Simulation summary

optB88-vdW predicts that Zr$_{3}$TiO$_{8}$ in #8 (remark: doubtful: it includes the strain energy of another functional's geometry) has an energy of mixing ΔE$_{mix}$ (reference states: TiO$_{2}$ and ZrO$_{2}$, both in space group C2/m) of 10.35 meV atom⁻¹.
PET-OMat-S (machine-learned potential) gives Sb substituting for Bi in Ti6NbBi in Amm2 (1 in 4) an energy of substitution of -0.9 eV.
rMS-RPBEl gives In$_\text{Ni}^{×}$ in InNiSn in #216 (periodic cell with 24 atoms) a DOS within ~0.4 eV of E$_{F}$ of 0.349 states/eV per atom.
PBEsol gives the (101) surface of Ba3Sr4 in I4/mmm (4.7 Å film) (remark: doubtful) a DOS within ~0.2 eV of E$_{F}$ of 1.784 states/eV per atom.
LDA predicts that Ca$_{4}$Ga$_{2}$Al in #166 (remark: doubtful: it includes the strain energy of another functional's geometry) has a formation enthalpy of -0.3 eV/atom.
HSE06 predicts that Al$_\text{Si}$ (site 5 of 5) in W$_{3}$Si$_{5}$C$_{8}$ in #8 (1 of 10 replaced) has a DOS within ~0.4 eV of E$_{F}$ of 0.119 states/eV per atom.
HSE06 predicts that Sr$_\text{Lu}$ in LuIr$_{3}$B$_{2}$ in #191 (1 of 6 replaced) has a DOS within ~0.4 eV of E$_{F}$ of 0.154 states/eV per atom.
r2SCAN predicts that Ba$_{8}$Sr$_{6}$Ir in #148 has a formation enthalpy of -0.1 eV/atom.
r2SCAN gives the MgZnTe$_{2}$(001) surface in #62 (11.5 Å thick) a CBM depth below vacuum of 2.9 eV.
MACE-MPA-0+D3(BJ) (machine-learned potential) gives In$_{6}$GaP$_{3}$As$_{4}$ in #160 a Hill shear modulus of 23.96 GPa, a VRH-averaged elastic modulus E of 63.94 GPa, an elastic stiffness c11 of 104.3 GPa, an elastic stiffness c12 of 48.20 GPa, an elastic stiffness c13 of 39.88 GPa and an elastic stiffness c33 of 114.0 GPa.
PBEsol gives Br$_\text{S}$ (next to 1 Ag, 1 In and 2 Sb) in AgInSbS$_{4}$ in #74 (1 of 16 replaced) a DOS within ~0.4 eV of E$_{F}$ of 0.301 states/eV per atom.
PBEsol predicts that HfTiNi2Si2 in Amm2 has a theoretical energy band gap of 0.0 eV.
HSE06 gives In$_\text{Co}$ in L21 MnCo$_{2}$Si (doped with 12.5% indium) a DOS within ~0.4 eV of E$_{F}$ of 0.151 states/eV per atom, a DOS spin polarization near E$_{F}$ of 74.17 %, a total magnetic moment per cell of 24 Bohr magnetons and a maximum spin magnetic moment on a single atom of 3.754 Bohr magnetons.
HSE06 predicts that V$_\text{N}^{×}$ (site 2 of 2) in Zr$_{5}$C$_{2}$N$_{3}$ in #139 (vs. pure elements, 50 atoms/cell) (remark: doubtful: it includes the strain energy of another functional's geometry) has a formation energy of 3.2 eV.
PBEsol gives Cl substituting for S (site 2 of 2) in Ca2Y3S6 in C2/m (1 in 18) a DOS within ~0.4 eV of E$_{F}$ of 0.281 states/eV per atom.
LDA gives the (010) surface of K2SrCd2O4 in C2/m (7.4 Å film) an IP of 4.3 eV.
r2SCAN gives Si$_\text{Pt}$ in cubic Pt$_{3}$Al (doped with 8.33% silicon) a ⟨d$_{NN}$⟩ (dopant site, 12-fold coordination) of 2.723 Å and a relative change in mean atomic volume of -0.953 %.
r2SCAN predicts that Ar$_\text{i}^{×}$ in Sc$_{3}$S$_{2}$ in #166 (periodic cell with 35 atoms) has a maximum atomic displacement in the host lattice of 0.166 Å.
r2SCAN+D3(BJ)-ATM predicts that V$_\text{In}^{×}$ (site 2 of 3) in In$_{3}$Ga$_{5}$N$_{8}$ in #6 (periodic cell with 32 atoms) has a total magnetic moment per cell of 3 Bohr magnetons and a maximum spin magnetic moment on a single atom of 0.675 Bohr magnetons.
r2SCAN+rVV10 gives Cu$_\text{i}^{×}$ in Lu$_{2}$Te$_{3}$ in #148 (periodic cell with 30 atoms) a theoretical maximum gap around the Fermi energy of 1.044 eV and a theoretical energy separation between the highest filled and lowest empty states of 0.000 eV.
LC-ωPBE predicts that a neutral Se vacancy (next to 1 Cd and 3 Zn) in Cd3Zn4Se7 in R3 (28-atom cell) has a theoretical maximum gap around the Fermi energy of 6.228 eV and a theoretical energy separation between the highest filled and lowest empty states of 6.228 eV.
r2SCAN predicts that Hg$_\text{Zn}^{×}$ (site 4 of 4) in Hg$_{2}$Zn$_{4}$STe$_{5}$ in #8 (periodic cell with 36 atoms) (remark: doubtful: the result may have an error that comes from the set-up or the analysis) has an average outward displacement of the defect's nearest neighbors of 0.162 Å.
PBEsol predicts that a freestanding sheet of InSiTeS$_{2}$ has an average electron effective mass of 0.48 mₑ.
HSE06 predicts that the Ge$_{2}$Si$_{3}$(001) surface in #15 (H-terminated 6.2 Å slab) has an IP of 5.5 eV.
r2SCAN predicts that a neutral S vacancy (next to 6 Pb) in Pb4SnS4Se in C2/m (30-atom cell) has an average outward displacement of the defect's nearest neighbors of -0.114 Å and a maximum atomic displacement in the host lattice of 0.278 Å.
HSE06 predicts that Sr$_{2}$NiO$_{4}$ in #139 has a magnetization M of 0.0 Bohr magnetons per atom.
HSE06 gives Fe substituting for Rh in K4RhO5 in I4 (1 in 4) a theoretical maximum gap around the Fermi energy of 1.518 eV, a theoretical energy separation between the highest filled and lowest empty states of 1.518 eV and a maximum spin magnetic moment on a single atom of 2.449 Bohr magnetons.
r2SCAN predicts that Sc4GaC2Sb in P-6m2 has a DOS within ~0.2 eV of E$_{F}$ of 0.252 states/eV per atom.
PBEsol predicts that a (100)-oriented slab of Pb$_{4}$CdTe$_{5}$ (~8 Å thick ({322} of the parent cubic lattice)) has a theoretical energy band gap of 0.5 eV.
LDA predicts that the CrRh$_{2}$(010) surface in #63 (20.5 Å thick) has a DOS within ~0.2 eV of E$_{F}$ of 1.140 states/eV per atom.
PET-MAD-S 1.6 (machine-learned potential) predicts that Cd$_\text{W}$ in alpha-WP$_{2}$ (1 of 12 replaced) has an energy of substitution of 2.9 eV.
r2SCAN+D3(BJ) gives a freestanding sheet of Nb$_{3}$VTe$_{8}$ in #166 (1-layer slab) (remark: not the ground state) a DOS within ~0.2 eV of E$_{F}$ of 0.292 states/eV per atom, a DOS spin polarization near E$_{F}$ of 8.10 % and a maximum spin magnetic moment on a single atom of 2.013 Bohr magnetons.